C2H6 adsorbed on α-cristobalite SiO2(101) with 4.9 single silanols per nm², coverage 0.61 per nm², intact / r²SCAN+rVV10 / E_def,surf 0.00 eV / E(adsorbate in adsorbed geometry) − E(relaxed free adsorbate) 0.00 eV / interaction energy of the strained adsorbate and surface in the distortion/interaction analysis -0.25 eV / adsorption energy contribution from nonlocal vdW correlation -0.16 eV
SiH(NMe2)3 adsorbed on bare Si(100), with buckled dimers (p(2×2)), molecular adsorption, coverage 0.85 nm⁻² / r²SCAN+rVV10 (remark: at best metastable, as a reacted form is lower in r2SCAN+rVV10) / E_def,surf 0.70 eV / E(adsorbate in adsorbed geometry) − E(relaxed free adsorbate) 1.02 eV / interaction energy of the strained adsorbate and surface in the distortion/interaction analysis -3.85 eV / adsorption energy contribution from nonlocal vdW correlation -0.70 eV
Te(tBu)2 adsorbed on hydroxylated α-Al2O3(0001), with 15.3 bridging OH per nm², molecular adsorption, coverage 0.73 nm⁻² / r²SCAN+rVV10 / E_def,surf 0.05 eV / E(adsorbate in adsorbed geometry) − E(relaxed free adsorbate) 0.02 eV / interaction energy of the strained adsorbate and surface in the distortion/interaction analysis -0.90 eV / adsorption energy contribution from nonlocal vdW correlation -0.50 eV
atomic O adsorbed on Ge(100)-(2×1), with one H on each dimer atom, coverage 0.78 per nm² / r²SCAN+rVV10 (remark: at best metastable, as a reacted form is lower in r2SCAN+rVV10; a bond of the surface opens) / E_def,surf 1.00 eV / interaction energy of the strained adsorbate and surface in the distortion/interaction analysis -6.31 eV / adsorption energy contribution from nonlocal vdW correlation -0.06 eV / change in zero-point vibrational energy on adsorption 0.08 eV / maximum harmonic frequency of the adsorbate 793 1/cm
Sn(NMe2)4 adsorbed on bare TiN(100), molecular adsorption, coverage 0.86 nm⁻² / r²SCAN+rVV10 (remark: at best metastable, as a reacted form is lower in r2SCAN+rVV10) / E_def,surf 0.13 eV / E(adsorbate in adsorbed geometry) − E(relaxed free adsorbate) 0.32 eV / interaction energy of the strained adsorbate and surface in the distortion/interaction analysis -1.86 eV / adsorption energy contribution from nonlocal vdW correlation -0.89 eV
BH3 adsorbate on a hydroxylated monoclinic ZrO2(-111) surface with a bridging OH coverage of 4.5 per nm², molecular adsorption, coverage 0.75 nm⁻² / r²SCAN+rVV10 (remark: a bond of the surface opens) / E_def,surf 0.42 eV / E(adsorbate in adsorbed geometry) − E(relaxed free adsorbate) 1.18 eV / interaction energy of the strained adsorbate and surface in the distortion/interaction analysis -3.83 eV / adsorption energy contribution from nonlocal vdW correlation -0.21 eV / change in zero-point vibrational energy on adsorption 0.16 eV / maximum harmonic frequency of the adsorbate 2447 1/cm
SiH4 on AlN(0001) with 0.75 F per top Al atom, molecular adsorption, coverage 1.00 nm⁻² / r²SCAN+rVV10 (remark: the slab has an unscreened polarization field; a bond of the surface opens) / E_def,surf 0.51 eV / E(adsorbate in adsorbed geometry) − E(relaxed free adsorbate) 0.12 eV / interaction energy of the strained adsorbate and surface in the distortion/interaction analysis -1.47 eV / adsorption energy contribution from nonlocal vdW correlation -0.15 eV / change in zero-point vibrational energy on adsorption 0.07 eV / maximum harmonic frequency of the adsorbate 2328 1/cm
C2H4 adsorption on clean P4_2/mnm SnO2(110), molecular adsorption, coverage 0.78 nm⁻² / r²SCAN+rVV10 / E_def,surf 1.29 eV / E(adsorbate in adsorbed geometry) − E(relaxed free adsorbate) 2.61 eV / interaction energy of the strained adsorbate and surface in the distortion/interaction analysis -5.59 eV / adsorption energy contribution from nonlocal vdW correlation -0.27 eV / change in zero-point vibrational energy on adsorption 0.14 eV / maximum harmonic frequency of the adsorbate 3112 1/cm